Calculated properties

ordered Rb2AuAs0.5P0.5 [Amm2, #38] / r2SCAN+rVV10 / formation energy: -0.57 eV per atom
AgCu2SbS4 [I-42m, #121] / r²SCAN / field gradient Vzz (Sb): -0.83 ×10²¹ V/m² / field gradient's asymmetry (Sb): 0.00 / quadrupole coupling size (Sb): 11.0 MHz / highest NQR line (Sb): 3.29 MHz / field gradient Vzz (S): 16.2 ×10²¹ V/m² / field gradient's asymmetry (S): 0.12